DFT results

DFT (LDA) run on BaGaAlS4 (P4/nbm), neutral Ga-on-Al antisite, 28-atom cell, from the pure elements finished: defect formation energy = 1.05 eV